Calculated properties

With r2SCAN+rVV10, we obtain for an F atom (in C2HF3O2; bonded to C; one of 3 alike) of reacted CF3COOH (turned into C3H4F3O2 (with CH3 from the slab, on Si)) on α-cristobalite SiO$_2$(101) surface with 2.4 OSi(CH3)3 and 2.4 OH groups per nm² (areal coverage of 0.61 per square nanometer) (remark: one of several forms of this termination; other products may be lower) a d(F–C) of 1.34 angstrom and a z − z(top heavy atom of the adsorbate-free surface) of 0.8 angstrom.
Calculations on an F atom (bonded to C, and to Al of the surface) of intact adsorbed CF4 on bare alpha-Al$_2$O$_3$ (0001) (areal coverage of 0.73 per square nanometer) with r2SCAN+rVV10 yield a d(F–C) of 1.40 angstrom, a r(F_ads–Al_surf) of 2.05 angstrom and a z − z(top heavy atom of the adsorbate-free surface) of 2.2 angstrom.
Calculations on Al incorporated on the Si sublattice complexed with a F interstitial defect in 4H-SiC (4H host, defect with charge 0 and Cs point-group symmetry) with PBEsol at r2SCAN's lattice yield a d(F–C) at the defect of 1.455 angstrom and a d(Al–F) at the defect of 1.746 angstrom.
Calculations on an F atom (bonded to C, and to Hf of the surface) of intact adsorbed hexafluoroacetylacetone (enol) on hydroxylated monoclinic HfO2(-111), with 2.3 terminal OH and 2.3 bridging OH per nm² (coverage 0.76 per nm²) with r2SCAN+rVV10 (remark: at best metastable, as a reacted form is lower; a bond of the surface opens) yield a d(F–C) of 1.40 angstrom, a r(F_ads–Hf_surf) of 2.49 angstrom and a z − z(top heavy atom of the adsorbate-free surface) of 0.6 angstrom.